Computed values

| formula | symmetry | case | functional | ΔHf [eV/atom] | experiment |
|---|---|---|---|---|---|
| AuBr | No. 67 | - | r²SCAN+D4 | -0.13 | AuBr (phase not stated): formation enthalpy -3.4 kcal/mol (298 K) |
| AuPa3 | No. 66 | non-spin-polarized | r2SCAN | 0.03 | - |
| AgBrCl2 | No. 84 | non-spin-polarized | PBE | -0.27 | - |
| BaNaP | No. 189 | - | r2SCAN | -0.98 | - |